Computed values

The point defect Pdᵢ in α-beryllium monoxide (in the lowest form on its migration path) was studied in r²SCAN (remark: not checked against measurements), where its relaxation volume (charge 0) equals 23.0 Å³.